{"formula": "amorphous Ge50As17Se24Te9", "xc": "r²SCAN", "remark": "a learned potential made the glass", "static k value": 20.3}
{"formula": "amorphous Sb25Ge17Te37Se21", "xc": "r²SCAN+rVV10", "remark": "a learned potential made the glass", "density ρ [g/cm³]": 5.476, "Young's modulus of elasticity [GPa]": 21.7, "average CN": 2.74, "average nearest-neighbor bond length [Å]": 2.737, "formation energy per atom (E_form) [eV/atom]": -0.0534}
{"formula": "melt-quenched amorphous Si0.74B0.26O0.526N0.896", "xc": "r²SCAN", "remark": "a learned potential made the glass", "static k value": 6.40}
{"formula": "melt-quenched amorphous Si0.7B0.16Mg0.14O0.41N0.913", "xc": "r²SCAN with HSE06's shift", "remark": "a learned potential made the glass", "computed band gap energy by the Tauc method [eV]": 4.42, "refractive index n at λ = 633 nm": 1.889}
{"formula": "melt-quenched amorphous (SiO2)0.71(B2O3)0.155(P2O5)0.135", "xc": "r²SCAN with HSE06's shift", "remark": "a learned potential made the glass", "computed band gap energy by the Tauc method [eV]": 7.33, "refractive index n at λ = 633 nm": 1.478}
{"formula": "melt-quenched amorphous Si5As10Te45Se40", "xc": "a learned potential", "density ρ [g/cm³]": 4.837, "atomic number density [atoms/nm³]": 29.75, "mean coordination number (MCN)": 2.294}
{"formula": "amorphous Si79B21 oxynitride with 64% N", "xc": "r²SCAN", "remark": "a learned potential made the glass", "static k value": 6.66}
{"formula": "melt-quenched amorphous (SiO2)0.62(BaO)0.38", "xc": "r²SCAN+rVV10", "remark": "a learned potential made the glass", "density ρ [g/cm³]": 3.837, "Young's modulus of elasticity [GPa]": 60.4, "average cation coordination": 5.41, "average nearest-neighbor bond length [Å]": 2.267, "formation energy per atom (E_form) [eV/atom]": -3.15}
{"formula": "melt-quenched amorphous (Ta2O5)0.561(Nb2O5)0.308(ZrO2)0.131", "xc": "r²SCAN with HSE06's shift", "remark": "a learned potential made the glass", "computed band gap energy by the Tauc method [eV]": 4.35, "refractive index n at λ = 633 nm": 2.120}
{"formula": "melt-quenched amorphous (Ta2O5)0.586(Al2O3)0.138(ZrO2)0.276", "xc": "r²SCAN+rVV10", "remark": "a learned potential made the glass", "density ρ [g/cm³]": 6.978, "Young's modulus of elasticity [GPa]": 112, "average cation coordination": 5.75, "average nearest-neighbor bond length [Å]": 1.985, "formation energy per atom (E_form) [eV/atom]": -3.14}
{"formula": "melt-quenched amorphous (TiO2)0.936(Ta2O5)0.064", "xc": "r²SCAN with HSE06's shift", "remark": "a learned potential made the glass", "computed band gap energy by the Tauc method [eV]": 4.11, "refractive index n at λ = 633 nm": 2.393}
{"formula": "melt-quenched amorphous SiO0.528N0.981", "xc": "r²SCAN", "remark": "a learned potential made the glass", "static k value": 6.71}
{"formula": "melt-quenched amorphous (SiO2)0.493(Sc2O3)0.192(Al2O3)0.178(TiO2)0.137", "xc": "r²SCAN", "remark": "a learned potential made the glass", "formation energy per atom (ΔEf) [eV/atom]": -3.192}
{"formula": "amorphous Ni76Si12W12", "xc": "r²SCAN", "remark": "a learned potential made the glass", "density ρ [g/cm³]": 10.28, "average CN": 12.2, "average nearest-neighbor bond length [Å]": 2.505, "formation energy per atom (E_form) [eV/atom]": -0.0802}
{"formula": "melt-quenched amorphous Hf0.71Al0.19Zr0.1O1.248N0.438", "xc": "r²SCAN with HSE06's shift", "remark": "a learned potential made the glass", "computed band gap energy by the Tauc method [eV]": 3.73, "refractive index n at λ = 633 nm": 2.246}
{"formula": "melt-quenched amorphous (In2O3)0.326(SnO2)0.485(Al2O3)0.189", "xc": "r²SCAN with HSE06's shift", "remark": "a learned potential made the glass", "refractive index n at λ = 633 nm": 1.995}
{"formula": "melt-quenched amorphous Si51H49 (at.%, 1.720 g/cm3)", "xc": "r²SCAN+rVV10", "remark": "a learned potential made the glass", "Young's modulus of elasticity [GPa]": 42.1, "average CN": 3.99, "average nearest-neighbor bond length [Å]": 2.338, "formation energy per atom (E_form) [eV/atom]": 0.142, "hydrostatic pressure P [GPa]": 1.2}
{"formula": "melt-quenched amorphous (ZnO)0.62(SnO2)0.33(WO3)0.05", "xc": "r²SCAN+rVV10", "remark": "a learned potential made the glass", "density ρ [g/cm³]": 6.145, "Young's modulus of elasticity [GPa]": 101, "average cation coordination": 4.89, "average nearest-neighbor bond length [Å]": 2.012, "formation energy per atom (E_form) [eV/atom]": -1.70}
{"formula": "melt-quenched amorphous (HfO2)0.489(ZrO2)0.315(Al2O3)0.087(SiO2)0.109", "xc": "r²SCAN", "remark": "a learned potential made the glass", "static k value": 17.4}
{"formula": "melt-quenched amorphous (ZnO)0.494(Ga2O3)0.176(SnO2)0.329", "xc": "r²SCAN", "remark": "a learned potential made the glass", "static k value": 13.8}
{"formula": "melt-quenched amorphous (Y2O3)0.613(SrO)0.387", "xc": "r²SCAN+rVV10", "remark": "a learned potential made the glass", "density ρ [g/cm³]": 4.864, "Young's modulus of elasticity [GPa]": 86.7, "average cation coordination": 5.77, "average nearest-neighbor bond length [Å]": 2.327, "formation energy per atom (E_form) [eV/atom]": -3.62}
{"formula": "a-Ni43Fe30Ga7B20", "xc": "r²SCAN", "remark": "a learned potential made the glass", "density ρ [g/cm³]": 7.924, "average CN": 12.0, "average nearest-neighbor bond length [Å]": 2.430, "formation energy per atom (E_form) [eV/atom]": -0.0718}
{"formula": "melt-quenched amorphous Si0.92Al0.08O0.94N0.68", "xc": "r²SCAN with HSE06's shift", "remark": "a learned potential made the glass", "computed band gap energy by the Tauc method [eV]": 5.46, "refractive index n at λ = 633 nm": 1.746}
{"formula": "melt-quenched amorphous (HfO2)0.83(Ta2O5)0.17", "xc": "r²SCAN with HSE06's shift", "remark": "a learned potential made the glass", "computed band gap energy by the Tauc method [eV]": 4.93, "refractive index n at λ = 633 nm": 2.113}